First-principles data

Calculations on TiPdAg2 (No. 99) with r2SCAN meta-GGA yield a formation energy of -0.2 eV per atom.
Calculations on Na2In2Se3S (No. 5) with r2SCAN+rVV10 yield an average QTAIM charge of Na of 0.86 e, an average QTAIM charge of In of 1.21 e, an average QTAIM charge of Se of -1.01 e and an average QTAIM charge of S of -1.11 e.
Calculations on NaCaInBr4 (Imma) with HSE06 hybrid DFT yield a calculated minimum direct energy gap of 4.04 eV and a calculated E_gap with SO coupling of 3.81 eV.
With r2SCAN meta-GGA, we obtain for SrCa2WO6 (No. 146) a mean Bader basin volume V_Bader of Sr of 16.7 Å^3, a mean Bader basin volume V_Bader of Ca of 12.3 Å^3, a mean Bader basin volume V_Bader of W of 8.8 Å^3 and a mean Bader basin volume V_Bader of O of 15.4 Å^3.
With r2SCAN meta-GGA, we obtain for Y2Al3Si4 (Cmce) a λ at the reflectance dip of 440 nm and a minimum reflectance of the dip of 61 %.
With r2SCAN meta-GGA, we obtain for YMgSe2 (No. 160) a magnetic moment of 0.2 μB/atom.
With r2SCAN meta-GGA, we obtain for Hf2ZrNi4As4 (No. 6) a density of states at the Fermi level of 0.16 per eV per atom.
With r2SCAN meta-GGA, we obtain for YScSb (No. 129) a mean Bader basin volume V_Bader of Y of 18.7 Å^3, a mean Bader basin volume V_Bader of Sc of 15.8 Å^3 and a mean Bader basin volume V_Bader of Sb of 41.1 Å^3.
With r2SCAN meta-GGA, we obtain for Eu3Au2 (No. 148) an absolute value of the spin moment μ_S at the Eu site (SOC included) of 6.86 μ_B and a net spin moment with SOC of 22.07 μB per formula unit.
With r2SCAN meta-GGA, we obtain for CaSc2MgZn4 (No. 166) a principal EFG component V_zz at the Ca site of -0.84 ×10²¹ V/m², a η_Q(Ca) of 0.00, a magnitude of the Ca quadrupole coupling constant of 0.832 MHz, a highest ν_NQR(Ca) of 0.178 MHz, a principal EFG component V_zz at the Sc site of 0.52 ×10²¹ V/m² and a η_Q(Sc) of 0.00.
Calculations on MnPd4Pt (No. 65) with r2SCAN meta-GGA yield a real part of the dielectric function at 633 nm of -11 and an imaginary part of the dielectric function at 633 nm of 21.
With r2SCAN meta-GGA, we obtain for Ba2Ga3Al4Sn (No. 115) a per-atom electron population of the occupied Ba(5p) states of 5.9, an occupied Ba 5p band center relative to the Fermi level of -13.95 eV, a per-atom electron population of the occupied Ga(4s) states of 1.2, an occupied Ga 4s band center relative to the Fermi level of -6.58 eV, a per-atom electron population of the occupied Ga(4p) states of 2.5 and an occupied Ga 4p band center relative to the Fermi level of -2.93 eV.
With r2SCAN meta-GGA, we obtain for SrLa2RhO6 (P21/c) a mean Bader basin volume V_Bader of Sr of 15.3 Å^3, a mean Bader basin volume V_Bader of La of 18.8 Å^3, a mean Bader basin volume V_Bader of Rh of 10.9 Å^3 and a mean Bader basin volume V_Bader of O of 13.5 Å^3.
With r2SCAN meta-GGA, we obtain for AlB2-type MnB2 (P6/mmm) a Drude plasma frequency of 2.61 eV, a root-mean-square Fermi velocity of 5.35 ×10⁵ m/s, a ρλ of 39.5 ×10⁻¹⁶ Ω m², a minimum plasma frequency of 2.60 eV, a highest plasma frequency ω_p in any direction of 2.62 eV and a ρλ product along the best axis of 38.7 ×10⁻¹⁶ Ω m².
With r2SCAN meta-GGA, we obtain for Ca3Pd7Cu2 (No. 166) a density of states at the Fermi level of 0.36 per eV per atom.
Calculations on ScNiPtAl (No. 216) with r2SCAN meta-GGA yield an absolute value of the spin moment μ_S at the Ni site (SOC included) of 0.46 μ_B.